Calculated properties

WC gives Se (Pbam) (remark: doubtful: it includes the strain energy of another functional's geometry) a total energy with respect to the P3221 structure of 91.45 meV per atom. MACE-MPA-0+D3(BJ) (machine-learned potential) gives alpha-cristobalite SiO2 a total energy with respect to the P3221 structure of 11.16 meV per atom. DFT (r2SCAN) predicts that α-PbO2-type GeO2 (remark: doubtful: it includes the strain energy of another functional's geometry) has a total energy with respect to the P3221 structure of -55.50 meV per atom. hybrid DFT (HSE06) predicts that trigonal Te (remark: doubtful: it includes the strain energy of another functional's geometry) has a total energy with respect to the P3221 structure of 0.01 meV per atom.